| Formula | Symmetry | Method | Result |
|---|---|---|---|
| CaMnN4Nb2 | Cmcm, #63 | DFT (r2SCAN) | Mn 3d electron count per atom (filled states) 5.4; centroid of the occupied Mn 3d PDOS (EF = 0) -3.19 eV; Nb 4d electron count per atom (filled states) 3.3; centroid of the occupied Nb 4d PDOS (EF = 0) -4.35 eV; N 2p electron count per atom (filled states) 4.2; centroid of the occupied N 2p PDOS (EF = 0) -4.92 eV |
| Ti3SnN2 | P63/mmc | DFT (r2SCAN) | N 2p electron count per atom (filled states) 4.2; centroid of the occupied N 2p PDOS (EF = 0) -5.57 eV |
| KO9P3Zn | R3, #146 | DFT (r2SCAN) | K 3p electron count per atom (filled states) 6.0; occupied K 3p band center relative to the valence band maximum -10.57 eV; Zn 3d electron count per atom (filled states) 10; occupied Zn 3d band center relative to the valence band maximum -2.98 eV; P 3p electron count per atom (filled states) 1.1; occupied P 3p band center relative to the valence band maximum -5.48 eV |
| Ag2Se2O7 | P21/c | DFT (r2SCAN) | Ag 4d electron count per atom (filled states) 9.9; occupied Ag 4d band center relative to the valence band maximum -1.29 eV; Se 4p electron count per atom (filled states) 1.4; occupied Se 4p band center relative to the valence band maximum -6.70 eV; O 2p electron count per atom (filled states) 4.8; occupied O 2p band center relative to the valence band maximum -3.92 eV |
| Ge12Pt19 | C2, #5 | DFT (r2SCAN) | Pt 5d electron count per atom (filled states) 9.0; centroid of the occupied Pt 5d PDOS (EF = 0) -3.67 eV; Ge 4s electron count per atom (filled states) 1.5; centroid of the occupied Ge 4s PDOS (EF = 0) -9.52 eV; Ge 4p electron count per atom (filled states) 2.7; centroid of the occupied Ge 4p PDOS (EF = 0) -4.67 eV |
| CoIr2O8Ru | Cmmm, #65 | r2SCAN+U | O 2p electron count per atom (filled states) 4.9; centroid of the occupied O 2p PDOS (EF = 0) -4.77 eV |
| NdNiSb2 | P4/nmm, #129 | DFT (r2SCAN) | Sb 5p electron count per atom (filled states) 3.5; centroid of the occupied Sb 5p PDOS (EF = 0) -3.15 eV |
| Ba2In3Ir2 | C2/m, #12 | DFT (r2SCAN) | In 5p electron count per atom (filled states) 2.3; centroid of the occupied In 5p PDOS (EF = 0) -2.84 eV |
| Fr3Os2O8 | R-3m | DFT (r2SCAN) | Os 5d electron count per atom (filled states) 5.0; centroid of the occupied Os 5d PDOS (EF = 0) -6.91 eV; O 2p electron count per atom (filled states) 4.8; centroid of the occupied O 2p PDOS (EF = 0) -4.93 eV |
| CoInLa3 | P1, #1 | DFT (r2SCAN) | In 5s electron count per atom (filled states) 1.2; centroid of the occupied In 5s PDOS (EF = 0) -5.59 eV; In 5p electron count per atom (filled states) 2.2; centroid of the occupied In 5p PDOS (EF = 0) -1.55 eV |
| C10H10Br2Cl6N2Sn | P21/c | r2SCAN+rVV10 | N 2p electron count per atom (filled states) 3.5; occupied N 2p band center relative to the valence band maximum -6.70 eV; H 1s electron count per atom (filled states) 0.6; occupied H 1s band center relative to the valence band maximum -5.79 eV; Sn 5s electron count per atom (filled states) 1.1; occupied Sn 5s band center relative to the valence band maximum -7.69 eV |
| lanthanum dititanate | Cmc21, #36 | DFT (r2SCAN) | O 2p electron count per atom (filled states) 4.8; occupied O 2p band center relative to the valence band maximum -1.92 eV |
| Dy5Sb3 | P63/mcm, #193 | r2SCAN+rVV10 | Dy 5d electron count per atom (filled states) 2.2; centroid of the occupied Dy 5d PDOS (EF = 0) -2.02 eV; Sb 5s electron count per atom (filled states) 1.5; centroid of the occupied Sb 5s PDOS (EF = 0) -9.97 eV; Sb 5p electron count per atom (filled states) 3.7; centroid of the occupied Sb 5p PDOS (EF = 0) -3.24 eV |
| C10H8I4N2Pd | P21/c | r2SCAN+rVV10 | C 2p electron count per atom (filled states) 2.8; occupied C 2p band center relative to the valence band maximum -5.57 eV; I 5p electron count per atom (filled states) 5.1; occupied I 5p band center relative to the valence band maximum -1.51 eV |
| Ga2Mg3S6 | R3, #146 | DFT (r2SCAN) | Ga 4s electron count per atom (filled states) 0.9; occupied Ga 4s band center relative to the valence band maximum -7.67 eV; Ga 4p electron count per atom (filled states) 1.7; S 3p electron count per atom (filled states) 5.0; occupied S 3p band center relative to the valence band maximum -2.14 eV |
| Al2HfTi3 | P-3m1, #164 | DFT (r2SCAN) | Hf 5d electron count per atom (filled states) 3.2; centroid of the occupied Hf 5d PDOS (EF = 0) -1.68 eV; Ti 3d electron count per atom (filled states) 2.9; centroid of the occupied Ti 3d PDOS (EF = 0) -1.21 eV; Al 3p electron count per atom (filled states) 2.5; centroid of the occupied Al 3p PDOS (EF = 0) -2.24 eV |